Simulation summary

Compound, Space group, Case, Theory, Remark, Electron affinity χ [eV], observed
Al2PAs, R3m, "(11-20) surface, 3.9 Å film", PBEsol, -, 3.83, -
Al1 H3 (11-20), R-3c, 4.5 Å film, PBEsol+D3(BJ), -, 3.44, -
Au1 In1 Sb2 (11-20), P3m1, 6.4 Å film, PBE, -, 4.39, -
ordered Sc0.5Al0.5N, -, "thin film exposing the (11-20) face, about 9 Å thick ({110} on the underlying cubic axes)", PBEsol, -, 2.93, -
hexagonal La2O3 (0001), P-3m1, 6.0 Å film, PBEsol, -, 1.69, La2O3 (P-3m1): electron affinity = 1.9 eV
zinc-blende InSb (110), F-43m, 7.0 Å film, LDA, -, 4.45, "electron affinity = 4.59 eV (single crystal, (110) face, photoelectric threshold minus gap)"
ordered SnS1.5Se0.5, Cm, "freestanding sheet, 3 layers", r2SCAN+D3(BJ)-ATM, doubtful, 5.11, -
Ba2YTaO6, Fm-3m, "(110) surface, 6.0 Å film", r2SCAN, -, 2.51, -
Si-I (111), -, "15.7 Å film, hydrogen-capped", HSE06@PBE, -, 3.56, -
N2 Sn1 Zn1 (11-20), P3m1, 6.8 Å film, r2SCAN, -, 5.07, -
BiSbTe3, C2/m, "sheet, 1 layer", PBE+D3(BJ), -, 4.24, -
O2 Ti1 (001), Pnma, 13.5 Å film, PBEsol, -, 3.99, O2 Ti1 (phase not stated): electron affinity = 4.1 eV (from conduction band minimum versus vacuum)